Calculated properties

Crystal  Space group  Case  Theory  Electronic density of states near the Fermi level (within about 0.2 eV) [states/eV per atom]
ZrPd7As2  I4/mmm  (100) face, 6.1 Å film  HSE06 hybrid DFT  0.468
PtCu3  I4/mmm  -  GGA-PBEsol  0.277